Computed values

LDA gives perovskite-type SrTiO3 in which barium replaces 1 of the strontium atoms in 4 formula units ((001) film clamped to the lattice of SrVO3, space group Cmm2, pseudocubic axes a ≤ b, single domain at 0 K and fixed strain) (remark: the same calculation in r2SCAN+rVV10 missed its lab check; for one orientation of the dopants; the cell is polar, so this may be a frozen ferroelectric's response; omits the quantum motion that keeps real SrTiO3 non-polar) an avg. static dielectric constant κ of 65.9, an out-of-plane static κ of 43.7, a zero-frequency relative permittivity along a of 71.7, a static ε_r along b of 82.4 and a c-axis static κ of 43.7.
rev-vdW-DF2//r2SCAN+rVV10 gives atomic chlorine adsorbate on unpassivated AlN(10-10) (surface concentration 1.08E14 cm-2) (remark: not checked against measurements) an adsorption energy E_ads (negative = exothermic) of -3.02 eV and an E(adsorbate/surface) − E(surface) − ½E(Cl2) of -1.60 eV.